Simulation summary

m-HfO2, N_i-Ti_Hf complex, charge 0, spin 1/2, about C1 symmetry, nucleus: O with 1 Ti at 2.04 Å and 2 Hf at 2.04 Å, 2.61 Å from the atom with the most spin | DFT-HSE06 (remark: this charge is never the stable one) | ¹⁷O isotropic hyperfine coupling constant -7.47 MHz | anisotropic part b of the ¹⁷O hyperfine interaction (A∥ = a_iso + 2b) -3.90 MHz | site spin magnetisation (Voronoi-cell integration) 0.022 electrons | s-orbital spin population in the atom's PAW sphere 0.001 electrons | local p-channel spin population (PAW-sphere projection) 0.018 electrons